{"formula": "tetragonal Cu2YbLa3O8", "sg": "No. 99", "xc": "r²SCAN+U", "net magnetic moment μ [μB/atom]": 0.00}